DFT results

DFT-r2SCAN gives GaAlN2 in P3m1, trigonal a band gap pressure coefficient of 37.2 meV/GPa, a computed volume deformation potential of the band gap a_V of -7.60 eV, a computed a_V (lowest direct gap) of -7.60 eV and a bulk modulus −V(∂P/∂V) of 205 GPa. Experimentally, Al0.5Ga0.5N (alloy, P63mc) has a pressure slope of the gap of 40 meV/GPa.
DFT-r2SCAN predicts that HoCd3 in Cmcm has a mean Bader charge on holmium atoms of 1.44 e and a mean Bader charge on cadmium atoms of -0.48 e.
r2SCAN shifted to the HSE06 gap gives MnGa2S4 in P-42m, tetragonal a computed absorption edge offset above E_g of 0.16 eV, an optical absorption edge at 10 μm⁻¹ (direct transitions only) of 4.06 eV, a coefficient of direct absorption for 589 nm light of 0.00 per μm and a maximum theoretical PV efficiency for a 0.5-micrometer-thick absorber (direct absorption only) of 6.6 %.
r2SCAN+rVV10 shifted to the HSE06 gap predicts that Tl3POS3 in P63 has a long-wavelength refractive index of 2.40, a high-frequency dielectric constant ε_∞ of 5.75, a n(589 nm) of 2.56, an optical birefringence (λ → ∞) of 0.068, a Δn(589 nm) of 0.084 and an optical absorption edge at 1 μm⁻¹ (direct transitions only) of 3.14 eV.
DFT-r2SCAN predicts that KNb(PO4)2 in C2/c, monoclinic has an effective mass of electrons at an angle of 15° to the normal of the (100) plane of 1.9 m_0, an electron effective mass along b of 2.0 m_0 and an electron effective mass m_e* at 15° from c of 5.1 m_0.
DFT-r2SCAN predicts that Sc8As3P3S in R-3m, rhombohedral has a P 3p PDOS per atom integrated over occupied states of 4.1, a band center ε_3p − E_F of occupied P states of -3.21 eV, a S 3p PDOS per atom integrated over occupied states of 4.8 and a band center ε_3p − E_F of occupied S states of -5.14 eV.
r2SCAN+rVV10 gives AgSbSe in Pnma a b-axis hole mass m_h,b of 0.13 m_0, a hole effective mass along c of 0.53 m_0 and a m_h* along a of 0.92 m_0.
r2SCAN+rVV10 gives K2TlAs in P2_1/m, monoclinic a VB1–VB2 splitting of 0.11 eV.